Q: What does HSE06 ΔSCF on r²SCAN+rVV10 geometries give for a surface Hf atom (bonded to 4 O and 2 F, and to O of the adsorbate; 1.1 Å below the adsorbate-free surface's top heavy atom; one of 2 alike) beside intact adsorbed Mo(CO)6 on monoclinic HfO2 with a fluorinated (001) face carrying bridging fluorine at an areal density of 7.6 nm⁻² (at a coverage of 0.95/nm²) (remark: its lab check passed, but had no case like this; one of several forms of this termination; the surface is metastable, as it has a lower form; less sure for a transition metal in a compound)?
A: The core-level Hf 4f7/2 binding-energy shift (relative to the substrate's own line) is 0.17 eV.